Compound	Case	Functional	Remark	Result
gas-phase dissociation SeMe(NiPr2)⁺ → SeMe + NiPr2⁺ (rearranged)	-	ωB97M-V//ωB97X-D3(BJ)	not checked against measurements; the ion is at best metastable	energy change on dissociation at 0 K -0.49 eV
Ir(111), with a quarter layer of O in fcc hollows (2×2)	band of the bend of CH bonded to two C and Ru (mixed with the C-C stretch of CH bonded to two C and Ru; the 5th highest in wavenumber of 7 such; 7 modes per cell) at the reacting site after the step RuCp2 → C10H9Ru* + H* (RuCp2 dissociates at a C-H bond of a ring), 1.0 nm² cell	rev-vdW-DF2	not checked against measurements; the product may have lower forms	integrated IR absorption intensity per cell, polarised along the surface normal 3.5 km/mol
amorphous As2Se3	one CO molecule, at one cell's lowest site, centred 2.7 Å from the nearest atom of the undisturbed glass, closest contact C to As 2.76 Å	rev-vdW-DF2 on r²SCAN+rVV10 geometries	not checked against measurements; a learned potential made the glass	solution energy E_sol (gas-phase reference, negative = bound) -0.10 eV
In-Ga-Zn oxide (amorphous, 1:3:2 metal atomic ratio)	O atom (bonded to 1 In, 1 Ga and 2 Zn; 3.75 Å from the defect) at interstitial H (charge +1; as a hydroxyl; nearest metals Ga at 2.3 Å, Ga at 2.4 Å, Zn at 2.5 Å, Zn at 2.9 Å and Ga at 3.1 Å)	LAK on r²SCAN geometries	such values missed their lab check; a learned potential made the glass; includes a lasting rearrangement of the glass	¹⁷O C_Q 2.34 MHz
the aqueous cleavage of the Si-O bond of Si(OSiH3)2Cl-OSiH3 (a cluster model of SiO2) by H3PO4	3 further explicit waters, etchant at 1 mol/L, associative path	PBE0-D3(BJ)/SMD//B3LYP-D4	this method missed its lab check	ΔG of the adduct intermediate with respect to the separate reactants at 25 °C 38.4 kJ mol⁻¹
low-density amorphous InGaZnO4 (5.53 g/cm³)	O atom (neighbours Ga at 1.87 Å (which has 4 O), In at 2.02 Å (5 O), In at 2.14 Å (5 O)), defect-free melt-quenched model 5, after rearrangement to a lower-energy configuration, 1 eV broadening, energies calibrated against the measured peak of ZnO	LAK with a full core hole on r²SCAN geometries	such values missed their lab check; a learned potential made the glass	photon energy at which the O K-edge absorption cross section first reaches 0.25 Mb 531.61 eV; center of gravity of the O K-edge absorption from 528 to 548 eV 538.45 eV; E_peak (O K-edge XAS, peak 1 of 4) 533.2 eV; O K-edge XAS peak position (peak 2 of 4) 535.0 eV; O K-edge photoabsorption peak location (no. 3 of 4) 537.5 eV; O K-edge XAS peak position (4th of 4 peaks) 544.4 eV
RuAl(110) slab with Al/Ru termination and a CO adsorbate layer	in-plane cell area 1.01 nm²	optB88-vdW//rev-vdW-DF2	not checked against measurements; a forced packing, past saturation	E_ads per adsorbate at 13.8 nm⁻² (average, negative = bound) -1.39 eV; E_ads per adsorbate at 15.8 nm⁻² (average, negative = bound) -1.02 eV
Ge dangling bond (backed by three Ge) with added F near the interface of GeO2 on Ge(001) (model 2)	in the germanium, 2.3 Å away from interface 1	r²SCAN	one site in one model; shallow levels aren't counted; a lower structure may be missing	most stable charge state over the full Ge bandgap 0.00 e